Computed values

compound, space group, method, remark, ΔHf [eV atom⁻¹]
Fe3Zn, Fm-3m, DFT-PBEsol, -, 0.07
In2B2P3As, P3m1, DFT-PBEsol, doubtful: it relaxed to a cell whose proportions differ from the given one's by over 8%, 0.02
Hg3GeS2Se2, Cmmm, DFT (LDA), doubtful: it includes the strain energy of another functional's geometry, -0.18
Sc4PAsSb2, P2/m, DFT-HSE06, doubtful: it includes the strain energy of another functional's geometry, -1.36
ordered Sn0.5Ge0.4Si0.1, Cm, DFT-PBEsol, -, 0.05
Pd2Cu3Au3, P2/m, SCAN, doubtful: it includes the strain energy of another functional's geometry, -0.07
Nb3Ru, Pm-3n, DFT-HSE06, doubtful: it includes the strain energy of another functional's geometry, -0.30
Ca2SnO4 (calcium orthostannate), Pnma, r2SCAN+rVV10, doubtful: it includes the strain energy of another functional's geometry, -2.69
ordered Rh3Al2.5Ga1.5, Pm, DFT-HSE06, doubtful: it includes the strain energy of another functional's geometry, -1.01
Cu4AuSn, C2, MACE-MPA-0 (machine-learned potential), -, 0.00
HfNb2WC3, R3m, DFT-PBEsol, -, -0.62
Sc8Ru2ZnHg, I4/mmm, BEEF-vdW, doubtful: it includes the strain energy of another functional's geometry, -0.29
ordered AgAsSe0.5S0.5, Pc, TM, doubtful: it includes the strain energy of another functional's geometry, 0.05
CuSnSb, P3m1, DFT (LDA), doubtful: it includes the strain energy of another functional's geometry, 0.06
RhNi, I4_1/amd, DFT-PBEsol, -, 0.02
MgInSnBi, P4mm, SevenNet-l3i5 (machine-learned potential), -, -0.06
Sn4C3O, Cmmm, DFT-PBEsol, -, 0.63
NbVPt14, P-1, DFT-r2SCAN, -, -0.35
IrCo2, Fd-3m, DFT-HSE06, doubtful: it includes the strain energy of another functional's geometry, -0.12
ordered In0.25Al0.75P, P3m1, RPA@r2SCAN, -, -0.67
In6PBi2Sb3, Cm, DFT (LDA), doubtful: it includes the strain energy of another functional's geometry, -0.02
ordered Hf0.5Ti0.5SnS4, C2/m, DFT-HSE06, doubtful: it includes the strain energy of another functional's geometry, -0.93
In2CoSn, P6_3/mmc, WC, doubtful: it includes the strain energy of another functional's geometry, 0.24
CsOsF6 (cesium hexafluoroosmate(V)), R-3m, DFT (LDA), -, -2.37
Ru5Co7, P3m1, PET-OMat-S (machine-learned potential), -, 0.11
Si5C3Ge2, P3m1, WC, doubtful: it includes the strain energy of another functional's geometry, 0.29
wurtz-stannite Ag2HgGeS4, Pmn21, DFT-r2SCAN, -, -0.30
C6H14As4O4Te2, P-1, SOGGA11, doubtful: it includes the strain energy of another functional's geometry, 0.09
In2Li2SrP2, R-3m, MACE-MPA-0 (machine-learned potential), -, -0.50
SnZrMoS6, P3m1, DFT-HSE06, doubtful: it includes the strain energy of another functional's geometry, -0.82
Mg5In, Amm2, rMS-RPBEl, -, -0.05
SnTiO3, R-3c, DFT-HSE06, -, -2.26